Calculated properties

| compound | space group | case | functional | remark | result |
|---|---|---|---|---|---|
| Fe2AgS3 | Cmce | - | PBEsol+DMFT | - | maximum dynamically screened moment of a d shell in the paramagnetic state 0.748 Bohr magnetons; max. d-shell μ_inst 1.990 Bohr magnetons |
| Li2HOCl | P4mm, no. 99 | nanosheet, 2-layer slab | r2SCAN+D3(BJ) | doubtful | electron affinity χ 8.14 eV |
| HgTe | P3221, no. 154 | Co dopant on a Hg site, sublattice concentration 1/12 | LDA+U | - | total magnetization of the cell 3.001 Bohr magnetons; largest on-site spin moment 2.422 Bohr magnetons |
| Ca2PbBr6 | P-31m | - | DFT (r2SCAN) | - | formation energy per atom -2.01 eV atom⁻¹ |
| CrRh4Ga3 | R-3m, no. 166 | neutral Rh-on-Ga antisite (8-fold site), supercell size: 32 atoms, reference: pure elements | DFT (r2SCAN) | - | defect formation energy 2.28 eV |
| theta-Al2O3 | - | Er dopant on an Al site (4-fold site), sublattice concentration 1/24 | DFT (r2SCAN) | - | substitutional energy 0.80 eV |
| Co5Pt6Ni | Immm | (001) surface, 16.9 Å film | DFT (PBEsol) | - | theoretical VBM–CBM gap 0.00 eV |
| Pd3Se | I-4, no. 82 | (110)-oriented surface, 14.3 Å thick | hybrid DFT (HSE06) | - | E_vac − EF 4.59 eV |
| ordered HfSe1.25Te0.75 | Pm, no. 6 | neutral native Te interstitial, supercell size: 24 atoms, reference: pure elements | PET-OMat-S+D3(BJ) (machine-learned potential) | - | defect formation energy 2.96 eV |
| Ba2LiAg3Ge4 | P-4m2, no. 115 | - | DFT-LDA | doubtful: it includes the strain energy of another functional's geometry | formation energy per atom -0.34 eV atom⁻¹ |
| Li2TlI3 | P-4m2, no. 115 | neutral I vacancy (4-fold site), 48-site supercell | hybrid DFT (HSE06) | - | theoretical width of the largest electronic gap close to EF 3.655 eV |
| ordered Zr2Ga0.5Al0.5 | P4/mcc, no. 124 | Sn dopant on a Ga site, sublattice concentration 1/4 | hybrid DFT (HSE06) | - | substitutional energy -0.13 eV |
| HfPtS3Se | - | P substituting for Se in a sheet, 25% P | DFT-LDA | doubtful | VBM depth below vacuum 6.18 eV |
| InNiO3 | R3c | (11-20) surface, 10.4 Å film | HISS | - | net spin moment 0.20 μB/atom |
| Ba2ScRuO6 | Fm-3m, no. 225 | neutral native Sc interstitial, 30-site supercell | DFT (r2SCAN) | not the ground state | total magnetization of the cell 6 Bohr magnetons; largest on-site spin moment 1.632 Bohr magnetons |
| Ti3Mo2 | R-3m, no. 166 | (0001)-oriented surface, 9.1 Å thick | HSE12s | - | E_vac − EF 3.59 eV |
| RhPdZnGa | P4mm, no. 99 | (110)-oriented surface, 8.6 Å thick | hybrid DFT (HSE06) | - | E_vac − EF 4.77 eV |
| Cd5Hg2S6Se | Imm2 | Mn substituting for Cd (site 3 of 5), 1 in 10 | DFT (PBEsol) | - | total magnetization of the cell 5 Bohr magnetons; largest on-site spin moment 4.137 Bohr magnetons |
| TiVRuSn | F-43m, no. 216 | (110)-oriented surface, 4.4 Å thick | vdW-DF-cx | - | density of states N(E) averaged over approximately EF ± 0.2 eV 0.828 states/eV per atom; DOS spin polarization near EF 58.12 %; largest on-site spin moment 2.299 Bohr magnetons |
| MgAgAs-type TiPtGe | - | Ru dopant on a Ti site, sublattice concentration 1/8 | DFT (r2SCAN) | - | substitutional energy 4.24 eV |
| NbW4S10 | Cm, no. 8 | neutral S vacancy (site 6 of 10), supercell size: 30 atoms, reference: pure elements | DFT-LDA | doubtful: it includes the strain energy of another functional's geometry | defect formation energy 3.54 eV |
| CoAg3Al3 | R3m | (11-20) surface, 5.7 Å film | DFT (r2SCAN) | doubtful: the cells may differ in a second way, such as a distortion that only some of them made, so their differences needn't come from the stated change | average nearest-neighbor distance 2.571 Å |
| ordered Ba0.5Sr0.25Ca0.25 | F-43m, no. 216 | Sc dopant on a Ca site, sublattice concentration 1/8 | r2SCAN+SOC | - | substitutional energy 1.14 eV |
| CaZn3Ge2 | C2/m, no. 12 | (001)-oriented surface, 13.5 Å thick | r2SCAN+SOC | doubtful: it includes the strain energy of another functional's geometry | γ_surf 0.66 J/m² |
| ZrPd3 | I4/mmm, no. 139 | (100)-oriented surface, 7.9 Å thick | PET-OMat-S (machine-learned potential) | - | γ_surf 1.75 J/m² |
| CaPt2In | P63/mmc, no. 194 | (10-10)-oriented surface, 11.8 Å thick | DFT (r2SCAN) | - | theoretical VBM–CBM gap 0.00 eV |
| Tl2MnSnCl6 | R-3 | (11-20) surface, 11.1 Å film | BEEF-vdW | not the ground state; doubtful: it includes the strain energy of another functional's geometry | γ_surf 0.13 J/m² |
| In2ZrSe3 | P21/m, no. 11 | nanosheet, 2-layer slab | HLE17 | - | VBM depth below vacuum 4.91 eV |
| PdIr2Si2 | C2/m | - | DFT (PBEsol) | - | density of states N(E) averaged over approximately EF ± 0.4 eV 0.448 states/eV per atom |
| Ba2IrCu | R3m | neutral Ir vacancy, 28-atom cell | hybrid DFT (HSE06) | - | density of states N(E) averaged over approximately EF ± 0.4 eV 0.491 states/eV per atom |
| TiV2Mn | Immm, no. 71 | - | MACE-MPA-0 (machine-learned potential) | - | mean atomic volume 13.4 Å^3/atom |
| Au2Zn2Al | Cmc21, no. 36 | - | PET-OMat-S (machine-learned potential) | - | formation energy per atom -0.27 eV atom⁻¹ |